DFT results

At the PBE+D3(BJ) level, Sn3PtS6Se2 (Cm) (at 2 GPa) shows a V/N of 20.9 A^3/atom.
According to DFT (LDA), Ag2InGaTe4 (Fmm2) has a V/N of 30.5 A^3/atom.
According to DFT-PBEsol, Sr2HfSnO6 (P4/m) has a V/N of 13.4 A^3/atom.
According to DFT (LDA), In3P2Sb (P3m1) (biaxial ε∥ = +1%, (0001) plane) has a V/N of 28.2 A^3/atom.
At the PET-OMat-S (machine-learned potential) level, KCuMoN2 (P-4m2) shows a V/N of 16.6 A^3/atom.
At the PET-OMat-S (machine-learned potential) level, Cs2MnFeS4 (Imm2) (biaxial ε∥ = -3%, (001) plane) (remark: not the ground state) shows a V/N of 28.0 A^3/atom.
At the RPBE level, rhombohedral double perovskite Ba2BiTaO6 shows a V/N of 16.7 A^3/atom.
At the MACE-MPA-0 (machine-learned potential) level, GeBi2S2Te2 (I-4m2) shows a V/N of 30.1 A^3/atom.
At the PET-MAD-S 1.6 (machine-learned potential) level, Nb3CrN4 (Imm2) (under an applied pressure of 6 GPa) shows a V/N of 10.0 A^3/atom.
According to DFT-PBE, MgZnO2 (R3m) (biaxial ε∥ = -0.8%, (0001) plane) has a V/N of 12.1 A^3/atom.
According to PET-OMAD-S+D3(BJ) (machine-learned potential), ScAlN2 (P3m1) has a V/N of 12.0 A^3/atom.
At the MACE-MPA-0 (machine-learned potential) level, Ga7P6As (Imm2) (uniaxial strain ε = -2% along [100]) shows a V/N of 21.0 A^3/atom.